Simulation summary

Crystal	Symmetry	Case	Functional	Remark	Result
slab model of the tetragonal ZrO2 (112) surface (P42/nmc, free-standing, 8 cation layers)	-	clean (2×1) slab, indexed to a 3.6 Å × 3.6 Å × 5.2 Å cell	one-shot HSE06 on r2SCAN+rVV10 orbitals and geometries	this method missed its lab check; it may have no barrier to the lower form; only metastable; the k-mesh can miss a band edge	mean bulk-based ionization potential (IP) of the top and bottom surfaces 7.80 eV
Y adatom on a freestanding 2H-MoSe2 monolayer	-	-	DFT-HSE06	such values missed their lab check	trap level Et − Ev (2+/+) 0.38 eV; trap depth Ec − Et (2+/+) 1.60 eV; (+2/+1) charge transition level relative to the vacuum level -5.35 eV
splitting of the Si–O linkage of Si(OSiH3)2(NH2)-OSiH3 (a molecular model of silicon oxynitride) by a molecule of HF in aqueous media	-	microsolvated by 3 extra waters, 1 mol/L etchant, associative route	ωB97M-V/SMD//B3LYP-D4	this method missed its lab check	Eel(reactant complex) − Eel(separated reactants) -38.8 kJ/mol; ΔE_elec of TS1 (Si-F formation) vs. separated reactants -48.0 kJ/mol; electronic energy of adduct IM1 with respect to the separated reactants -107.9 kJ/mol; electronic energy at the second saddle point (forming Si···O bond) with the separated reactants taken as zero -83.2 kJ/mol; electronic energy of the adduct intermediate IM2 with respect to the separated reactants -103.5 kJ/mol; third transition-state electronic energy for 3 hydrogen transfers, referenced to infinitely separated reactants -61.0 kJ/mol
isolated system of one neutral sulfur atom and one neutral titanium atom	-	lowest electronic state identified	scalar-relativistic r2SCAN	-	energy of the highest occupied orbital at an internuclear distance of 1.6 Å -3.64 eV; energy of the highest occupied orbital at an internuclear distance of 1.8 Å -4.23 eV
Ir5 cluster adsorbed on clean TiC(100)	-	lowest total energy among the structures sampled, no cluster-surface reaction	r2SCAN+rVV10	this method missed its lab check; a larger cell may hold a lower, longer shape; rests on an intact structure that is metastable against reacting with the surface	binding energy per atom relative to isolated adatoms (positive = bound) 1.03 eV; binding energy of one atom to the rest of the adsorbed cluster, relative to an isolated adatom (positive if bound) 1.37 eV; per-atom energy with the bulk metal as zero 1.48 eV; binding energy per atom relative to free atoms (positive = bound) 6.10 eV; energy required to break up into separate 3- and 2-atom clusters on the surface 1.43 eV
Wulff shape of antipolar orthorhombic (Pbca) Hf0.5Zr0.5O2	-	long axis a, with water at a chemical potential of -1.5 eV from a free molecule's energy at 0 K, built from the faces (001), (010), (011), (100), (201), (210), (211)	r2SCAN+rVV10	not checked against measurements	area share of the (210) faces 0.0 %
indium gallium oxide (amorphous, 2 In per 1 Ga)	-	O atom (of a hydroxyl; neighbours In at 2.08 Å (which has 4 O), In at 2.14 Å (6 O); H at 1.025 Å; 1.03 Å from the defect) at an O vacancy holding two H (charge +2; as one H on metal and a hydroxyl; the missing O was bonded to 3 In and 1 Ga; nearest metals In at 2.1 Å, Ga at 2.1 Å, In at 2.4 Å, In at 2.6 Å and In at 3.3 Å)	DFT-r2SCAN	such values missed their lab check; a learned potential made the glass	¹⁷O quadrupole coupling constant (C_Q) 5.56 MHz; asymmetry parameter of the nuclear quadrupole interaction 0.23
titanium trialuminide (Al3Ti)	I4/mmm	random distribution of Ti on the Al sublattice, D0₂₂ structure, 12.0 defects per 100 lattice sites, i.e. 16% of the Al sublattice	DFT-PBEsol	-	RMS atomic displacement from lattice sites 0.06 Å; largest principal strain against the perfect crystal at equal volume (in any cell, uncertain by up to 2 points) 2.3 %
bare W(110) slab	-	reaction [C5H4N]* + Hf(NEtMe)4 → NEtMe* + [C5H4N]Hf(NEtMe)3* (Hf(NEtMe)4 = tetrakis(ethylmethylamido)hafnium) at a full inhibitor layer of pyridine (bound by pyridine → C5H4N* + ½ H2; 4.7 per nm²), less one molecule per cell,, 1.48 nm² periodic slab, gas held at 10 Pa	transition-state theory on r2SCAN+rVV10	not checked against measurements; from a constrained structure, not a true saddle; with estimated vibrations	log10 of the frequency factor for reaction of the adsorbed molecule in s⁻¹ at 250 °C 9.4; log10[k(250 °C)/s⁻¹] for the adsorbed precursor state reacting -11.7
(CH3)2NNH2(ads) → CH3N(CH3)NH(ads) + H(ads) on ε-TaN(10-11) (N termination)	-	-	harmonic transition-state theory on optB88-vdW//rev-vdW-DF2	the same calculation in rev-vdW-DF2 missed its lab check on barriers	log10 k_fwd (s⁻¹) at 200 °C 9.7; log10 k_fwd (s⁻¹) at 300 °C 10.2; log10 k_fwd (s⁻¹) at 400 °C 10.6; lg(k_rev/s⁻¹) at 300 °C, site-normalised, unit coverages -3.0; log10 of the reactive sticking coefficient at 300 °C 0.0
added Al atom in a-CaMgSi2O6	-	0 charge state, average over supercells	DFT-r2SCAN	not checked against measurements; a learned potential made the glass; charge or spin leaves the guest in some cells; a lower path may be missing	energy barrier to migrate 10 Å from the most stable site 3.88 eV
4-atom Nb nucleus on a Cu(111) substrate	-	lowest total energy among the structures sampled, no cluster-surface reaction	RPBE	the same calculation in r2SCAN+rVV10 missed its lab check	binding energy per atom relative to isolated adatoms (positive = bound) 1.89 eV; binding energy of one atom to the rest of the adsorbed cluster, relative to an isolated adatom (positive if bound) 2.54 eV; per-atom energy with the bulk metal as zero 1.53 eV; binding energy per atom relative to free atoms (positive = bound) 4.85 eV; energy required to break up into separate 2- and 2-atom clusters on the surface 2.25 eV
gas-phase dissociative ionization e⁻ + AlMe(OH) → AlMe⁺ + OH + 2 e⁻	-	-	PBE0-D3(BJ)//ωB97X-D3(BJ)	not checked against measurements	thermodynamic threshold energy at 0 K 11.62 eV
clean Si(001)-2×1, with its top layer of Ge	-	neutral Sn atom on Si's site, 2.36 nm² cell	r2SCAN+rVV10	-	mean length of the Sn atom's bonds to the host (in the ninth atomic layer) 2.53 Å
an isolated pair of neutral Se and Hf atoms	-	lowest electronic state found, relative to the separate atoms	scalar-relativistic LDA	not checked against measurements; lacks spin-orbit coupling, which matters here	two-body interaction energy at 1.6 Å separation 8.206 eV; two-body interaction energy at 1.8 Å separation -1.495 eV; two-body interaction energy at 2 Å separation -5.488 eV; two-body interaction energy at 2.2 Å separation -6.683 eV
the reaction Mo(NH2)I4* → Mo(NH2)I3* + I* on Mo/N-terminated β-Mo2N(001)	-	-	harmonic transition-state theory on rev-vdW-DF2	this method missed its lab check on barriers; no saddle, as the path falls straight to the products	log10 k_fwd (s⁻¹) at 200 °C 12.5; log10 k_fwd (s⁻¹) at 300 °C 12.5; log10 k_fwd (s⁻¹) at 400 °C 12.5
CH2CHCH2-precovered Rh(111) (2.0 CH2CHCH2 per nm²) with adsorbed N2H4	-	slab cell with a surface area of 1.01 nm²	rev-vdW-DF2	-	Bader net charge Q_ads 0.18 e; Δφ on adsorption -0.25 eV; harmonic ν_max of the adsorbate 3385 1/cm
Ru at an Al site of the [-111] Σ7 (321) symmetric tilt grain boundary in RuAl with the CsCl structure	-	a single antisite in a boundary cell of area 1.00 nm²	DFT-PBEsol	not checked against measurements	minimum segregation energy over all sites, relative to a substitutional site in bulk RuAl (negative if bound) -0.67 eV
In-Ga-Zn oxide (amorphous, 1:3:2 metal atomic ratio)	-	Zn atom (neighbours O at 1.99, 1.99, 1.99 and 2.01 Å; nearest metal Zn at 2.86 Å; 3.8 Å from the defect) at an O vacancy (charge +1; the missing O was bonded to 2 Ga and 1 Zn; nearest metals Ga at 1.6 Å, Ga at 1.9 Å, Zn at 2.1 Å, Zn at 3.8 Å and Ga at 3.8 Å)	DFT-r2SCAN	a learned potential made the glass; this form is never the stable one in HSE06	s contribution to the local spin moment in the PAW sphere 0.004 electrons; np↑ − np↓ within the atomic PAW sphere 0.005 electrons; d-orbital spin population in the atom's PAW sphere 0.003 electrons
gas-phase reaction ZrCp2Cl2 → ZrCp2Cl + Cl	-	-	a collision-limit estimate on r2SCAN-D4//PBE0-D3(BJ)	not checked against measurements	upper limit of log10 k∞ (k∞ in s⁻¹) at 200 °C -29.7; upper limit of log10 k∞ (k∞ in s⁻¹) at 300 °C -21.5; upper limit of log10 k∞ (k∞ in s⁻¹) at 400 °C -15.8
amorphous In-Zn oxide (In:Zn = 1:1)	-	In atom (neighbours O at 2.07, 2.11, 2.13, 2.16 and 2.39 Å; H at 2.43 Å; nearest metal Zn at 2.99 Å; 2.43 Å from the defect) at interstitial H (charge 0; as H on metal; nearest metals Zn at 1.7 Å, In at 2.1 Å, In at 2.4 Å, In at 3.0 Å and In at 3.3 Å)	DFT-r2SCAN	a learned potential made the glass; the structure isn't a minimum in HSE06; this form is never the stable one in HSE06	s contribution to the local spin moment in the PAW sphere -0.003 electrons; np↑ − np↓ within the atomic PAW sphere -0.003 electrons; d-orbital spin population in the atom's PAW sphere 0.001 electrons
Si-N cleavage reaction in silicon nitride wet etching by aqueous NH2O⁻ (model cluster Si(NH2)3-NHSiH3)	-	microsolvated by 3 extra waters, 1 mol/L etchant, associative route	r2SCAN-D4/SMD//B3LYP-D4	this method missed its lab check; ωB97M-V's Si-N barriers are far below those from measured etch rates	largest free energy barrier at 25 °C measured from the reactants or any preceding minimum 56.7 kJ/mol; log10 of the Eyring rate constant per bond (s⁻¹) at 25 °C and 1 M etchant 2.9
gas-phase dissociation CuCp(NMe3) → CuCp + NMe3	-	-	ωB97M-V//ωB97X-D3(BJ)	not checked against measurements	dissociation energy at 0 K 1.51 eV
Ir(CH2CHCH2)3 on the (211) surface of iridium	-	-	rev-vdW-DF2	this method missed its lab check on binding energies	G_ads (harmonic), 10 Pa, 200 °C -4.09 eV; G_ads (harmonic), 10 Pa, 300 °C -3.78 eV; G_ads (harmonic), 10 Pa, 400 °C -3.47 eV